Calculated properties

r2SCAN+rVV10 gives Sb substituting for Ge (site 2 of 3) in TiGe3O8 in Pmmm (1 in 9) (remark: doubtful) a total spin magnetic moment of the cell of 0.000 μB and a largest on-site spin moment of 0.000 μB. r2SCAN+D3(BJ) gives Ti incorporated on the Nb sublattice (Ti_Nb) in NbSe2Cl2 in P-1, #2 (1/6 substitution) a total spin magnetic moment of the cell of 1 μB and a largest on-site spin moment of 0.469 μB. rMS-RPBEl predicts that a neutral Al monovacancy (V_Al) (site 2 of 3) in Al3B2N5 in R3m, #160 (40-atom supercell) has a total spin magnetic moment of the cell of 3 μB and a largest on-site spin moment of 0.594 μB. r²SCAN predicts that Sb incorporated on the Ca sublattice (Sb_Ca) in calcium vanadium oxide (CaV2O5) in Pmmn, #59 (1/4 substitution) (remark: doubtful) has a total spin magnetic moment of the cell of 0.011 μB and a largest on-site spin moment of 1.166 μB. TASK gives Zn incorporated on the Au sublattice (Zn_Au) in barium gold oxide (Ba5Au2O8) in I4/mmm, #139 (1/4 substitution) a total spin magnetic moment of the cell of 0.997 μB and a largest on-site spin moment of 0.202 μB. r²SCAN gives Sr incorporated on the Y sublattice (Sr_Y) in yttrium tungsten oxide (Y2WO6) in P4_2/mnm, #136 (1/8 substitution) (remark: doubtful: the moment doesn't fit the electron count, so bands are partly filled on this k-mesh) a total spin magnetic moment of the cell of 0.870 μB and a largest on-site spin moment of 0.068 μB. vdW-DF2 gives a neutral Ba self-interstitial (Ba_i) in barium rhodium bismuth oxide (BaRhBiO6) in P312, #149 (27-atom supercell) a total spin magnetic moment of the cell of 4 μB and a largest on-site spin moment of 0.691 μB. N12 gives Pt incorporated on the Mo sublattice (Pt_Mo) (site 1 of 2) in α-NiMoO4 (1/4 substitution) (remark: doubtful: the moment doesn't fit the electron count, so bands are partly filled on this k-mesh) a total spin magnetic moment of the cell of 8.245 μB and a largest on-site spin moment of 1.467 μB. HISS gives a neutral Ga antisite on the As site (Ga_As) in Ga4P2AsSb in Pm, #6 (32-atom supercell) (remark: doubtful: the moment doesn't fit the electron count, so bands are partly filled on this k-mesh) a total spin magnetic moment of the cell of 1 μB and a largest on-site spin moment of 0.091 μB. SCAN gives I substituting for Cl in Rb2MnCl6 in Fm-3m (1 in 24) a total spin magnetic moment of the cell of 12 μB and a largest on-site spin moment of 3.110 μB. r²SCAN gives a neutral Cd monovacancy (V_Cd) in magnesium cadmium zinc selenide (MgCd6ZnSe8) in I-4m2, #119 (32-atom supercell) (remark: doubtful: the moment doesn't fit the electron count, so bands are partly filled on this k-mesh) a total spin magnetic moment of the cell of 1.25 μB and a largest on-site spin moment of 0.216 μB. r²SCAN gives Cd incorporated on the In sublattice (Cd_In) (site 2 of 3) in scandium indium aluminum nitride (ScIn6AlN8) in C2/m, #12 (1/12 substitution) (remark: doubtful) a total spin magnetic moment of the cell of 0.495 μB and a largest on-site spin moment of 0.083 μB. DFT-LDA predicts that a neutral H monovacancy (V_H) (site 2 of 2) in HfSeH2 in R3m, #160 (32-atom supercell) (remark: doubtful) has a total spin magnetic moment of the cell of 0.079 μB and a largest on-site spin moment of 0.015 μB. HSE predicts that Mn incorporated on the Ni sublattice (Mn_Ni) in nickel indium oxide (Ni2InO4) in I4_1/amd, #141 (1/8 substitution) has a total spin magnetic moment of the cell of 15 μB and a largest on-site spin moment of 2.818 μB. GGA-PBEsol gives N incorporated on the O sublattice (N_O) in rubidium silver oxide (RbAgO2) in Pmmm, #47 (1/16 substitution) a total spin magnetic moment of the cell of 1 μB and a largest on-site spin moment of 0.680 μB. optPBE-vdW predicts that Ge incorporated on the Al sublattice (Ge_Al) (site 2 of 2) in Al2B4N5As in R3, #146 (1/8 substitution) has a total spin magnetic moment of the cell of 0.999 μB and a largest on-site spin moment of 0.068 μB.